Within r2SCAN+rVV10, the reaction [C2H3O2]* + Hf(OtBu)4 → OtBu* + [C2H3O2]Hf(OtBu)3* (Hf(OtBu)4 = tetrakis(tert-butoxo)hafnium) at a full inhibitor layer of acetic acid (bound by AcOH → C2H3O2* + ½ H2; 7.6 per nm²), less one molecule per cell, on bare Ru(0001) (1.57 nm² cell) (remark: not checked against measurements; from a constrained structure, not a true saddle) is found to have an energy of the transition state with respect to the separated reactants of 4.11 eV and an energy barrier with respect to the adsorbed state of 4.87 eV. Lu-doped layered hexagonal Al0.67Sc0.33N (8.33% of cation sites, layers held flat) (stress-free, one quasi-random Al28Sc16Lu4N48 cell) was studied in HSE06 on r2SCAN+rVV10 geometries (remark: this method missed its lab check), where its computed VBM–CBM gap (counting any defect levels) equals 2.38 eV. the gas-phase DEA channel SnCl3(NCO) + e⁻ → SnCl3⁻ + NCO was studied in ωB97M-V//ωB97X-D3(BJ) (remark: not checked against measurements), where its 0 K thermochemical threshold energy equals -0.62 eV. Within rev-vdW-DF2//r2SCAN+rVV10, the reaction Sr(Me2amd)2* → Sr vacancy + Sr(Me2amd)2(g) (Me2amd = N,N'-dimethylacetamidinate) at a top Sr atom (originally bonded to 7 F) on SrF2 surface with (111) orientation (1.29 nm² cell) (remark: not checked against measurements) is found to have an E_des of the etch product of 4.39 eV. a pair of neutral Al and Sc atoms in vacuum (lowest electronic state found, spin-unrestricted) was studied in scalar-relativistic r2SCAN, where its net number of unpaired electrons at 0.45 Å equals 0.00, its net number of unpaired electrons at 0.5 Å equals 0.00, its net number of unpaired electrons at 0.6 Å equals 0.00, its net number of unpaired electrons at 0.7 Å equals 0.00, its net number of unpaired electrons at 0.8 Å equals 0.00 and its net number of unpaired electrons at 0.9 Å equals 4. the dissociative (e,2e) reaction of gas-phase SiF3(OAc) leading to neutral SiF2(OAc) and the F⁺ ion was studied in B2GP-PLYP-D3(BJ)//ωB97X-D3(BJ) (remark: not checked against measurements), where its 0 K thermochemical threshold energy equals 24.30 eV. the reaction CN* → C* + N* on Si-terminated C54-TiSi2(111) was studied in rev-vdW-DF2 (remark: the surface itself rearranges), where its breaking C-N bond distance at the TS equals 1.78 angstrom, its modulus of the imaginary harmonic frequency of the transition structure on a rigid slab equals 334 cm⁻¹, its net QTAIM charge on the adsorbate in the transition state equals -3.15 e and its zero-point energy contribution to the forward activation barrier equals -0.07 eV. Within r²SCAN, a nearest-neighbor V_{Sc}–N_{O} pair in bixbyite scandia (charge +2, C1 symmetry) is found to have a mean N–O distance (defect N to 2 O neighbours) of 1.261 angstrom and a net μ_spin of 0 Bohr magnetons.